Calculated properties

| Crystal | Symmetry | System | Theory | n(0) (IPA) | Independent-particle birefringence Δn in the long-wavelength limit |
|---|---|---|---|---|---|
| K2LiTlCl6 | Fm-3m | gap: HSE06, wavelength: 589, thickness: 500 | r2SCAN+rVV10 with independent particles and HSE06's gap, at long wavelengths | 1.78 | 0.000 |